Computed values

According to r²SCAN, Cl at the asymmetric 61.9° grain boundary (1 -5 5)/(-7 -1 1) (Σ17) in fluorite CoSi2 (lowest arrangement found, 3.96 solute atoms per nm²) (remark: not checked against measurements; the solute changed the boundary's structure; counted from an added atom in the bulk, though it's lower there on a host's site; a lower structure may exist) has a segregation energy from an interstitial site in bulk CoSi2 (negative if bound) (mean per solute atom) of -2.56 eV.